DFT results

Compound & Symmetry & Method & States at Fermi level with spin-orbit coupling [per eV per atom] \\
\hline
Sn2Pt4SrBa & P-6m2 & r²SCAN & 0.45 \\
InAu6O8Cl & Fm-3m & r²SCAN & 0.27 \\
PdIr2Ni & R-3m & r²SCAN & 1.01 \\
Bi2Zr & I4/mcm & r2SCAN+rVV10 & 0.34 \\
Pd7Au5 & C2/m & r²SCAN & 0.98 \\
TeSe & I4/m & r2SCAN+rVV10 & 0.39 \\
PdRhLaSb2 & P4/nmm & r²SCAN & 0.40 \\
KAu & Pm-3m & r²SCAN & 0.02 \\
TiThSi3 & P63/mmc & r²SCAN & 0.52 \\
HfPtAg & P4/nmm & r²SCAN & 0.29 \\
SnRh6Sb & Fm-3m & r²SCAN & 0.83 \\
PdIrY2 & P4/mmm & r²SCAN & 0.64 \\
Ni7SnP2 & I4/mmm & r²SCAN & 0.58 \\
Cu2CaSb2 & I4/mmm & r²SCAN & 0.42 \\
Ni5PdPt6 & Cmmm & r²SCAN & 0.94 \\
Ca3AuO & Pm-3m & r²SCAN & 0.36 \\